Computed values

CdZnO2 [P-4m2] was studied in SevenNet-0 (machine-learned potential) (remark: without LO-TO splitting), where its ω_max(Γ) equals 464 cm-1.

Within PBE+U, Gd2Pt3Pd4In16 [Cmmm, No. 65] is found to have a maximum site-projected spin moment of 6.950 μB.

Within rev-vdW-DF2, ordered W0.5Mo0.5Se2 [P-6m2, No. 187] is found to have a volume per atom of 20.7 Å³ per atom.

Within CHGNet 0.3.0 (machine-learned potential), Ca2PI [R-3m, No. 166] (uniaxial [11-20] strain of -1.2%) is found to have a strain energy per atom of 0.469 meV/atom and a tension-positive uniaxial stress of -0.398 GPa.

An isolated sheet of PdTaNbS6 (strained +3% along both in-plane axes) was studied in GGA-PBEsol, where its mean nearest-neighbour (NN) spacing equals 2.410 Å, its vertical distance between the top and bottom atoms equals 3.542 Å, its shortest bond length from Nb to its first coordination sphere equals 2.481 Å and its longest Nb bond length in the first coordination shell equals 2.617 Å.

Within optB88-vdW, tungstenite (tungsten disulphide) [P6_3/mmc, No. 194] is found to have a min. optical phonon freq. at Γ (imag. as negative) of 25.82 cm-1.

Within GGA-PBEsol, Ni4Si3Ge [Pm] (+2% uniaxial strain along [100]) (remark: doubtful: the k-mesh, or the interpolation on it, may be too coarse) is found to have a DOS within ~0.2 eV of EF of 0.260 states/eV per atom.

Within PET-OMAD-S (machine-learned potential), TiPtSi [Pnma, No. 62] (biaxially strained by -0.8% in the (001) plane) is found to have a strain energy per atom of 1.886 meV/atom and a mean in-plane stress (negative in compression) of -2.632 GPa.

Ni3Ag3Sb2 [P4mm] was studied in r²SCAN (remark: doubtful: it includes the strain energy of another functional's geometry), where its enthalpy of formation equals 0.10 eV per atom.

ordered Mg0.75Zn0.25O [Pm-3m, No. 221] was studied in r2SCAN+rVV10 (remark: doubtful: it includes the strain energy of another functional's geometry), where its relative total energy (C2/m phase taken as zero) equals 0.34 meV/atom.

Within PBE+D3(BJ), Pb2In [I4/mmm] (remark: without LO-TO splitting) is found to have an ω_max(Γ) of 83 cm-1.

Within r²SCAN, CuAu-type NaBi is found to have a DOS within ~0.2 eV of EF of 0.338 states/eV per atom and an average vF of 11.39 10⁵ m/s.

Within DFT-LDA, BaSi [Cmcm] (remark: doubtful) is found to have an average vF of 2.723 10⁵ m/s.

Within HSE06@PBE, high-temperature clinoenstatite (magnesium metasilicate) is found to have a calculated direct band gap of 6.489 eV. As measured, MgSiO3 (enstatite, Pbca) has a band gap of 8.8 eV (300 K, normal-incidence specular reflectance).

Within PET-MAD-S 1.6 (machine-learned potential), K2PdAgF6 [Fm-3m, No. 225] is found to have an enthalpy of formation of -2.13 eV per atom.

KLi6BiO6 [R-3m, No. 166] (uniaxial [1-100] strain of +1.5%) was studied in HSE06@PBE, where its calculated direct band gap equals 3.010 eV.

lithium metatitanate (Li2TiO3) [C2/m, No. 12] (39% unlike-species pairs, C2/m ordering) was studied in RPBE (remark: doubtful: it includes the strain energy of another functional's geometry), where its enthalpy of formation equals -2.30 eV per atom. As measured, Li2TiO3 (C2/c) has a formation enthalpy of -2.885 eV/atom.

Al2AsN [Cm, No. 8] was studied in PBE0@PBE, where its calculated bandgap equals 2.78 eV.

ordered In0.5Sc0.5N [P3m1, No. 156] (at the lattice parameters of InGaN2) was studied in HSE, where its calculated bandgap equals 2.74 eV.

Within DFT-LDA, ordered Sc0.5Al0.5N [R-3m, No. 166] (biaxially strained by +3.6% in the (10-10) plane) is found to have a calculated bandgap of 0.41 eV.

An isolated sheet of yttrium sesquisulfide (Y2S3) was studied in HSE06@PBE, where its calculated bandgap equals 3.60 eV.

Within PBEsol+D3(BJ), GaInAsSb [R3m] (+4.5% uniaxial strain along [0001], other dimensions held) is found to have a strain energy per atom of 17.71 meV/atom and a tension-positive uniaxial stress of 4.672 GPa.

Within r²SCAN, SrPbTi2O6 [P4/mmm] (at 6 GPa) is found to have a relative volume variation of -2.903 %.

Zr5TiN6 [Pmmm, No. 47] was studied in GGA-PBE, where its DOS within ~0.4 eV of EF equals 0.349 states/eV per atom.